SnSiGe$_2$ (R3m) was studied in optB86b-vdW (remark: doubtful: it includes the strain energy of another functional's geometry), where its heat of formation equals 0.09 eV atom⁻¹.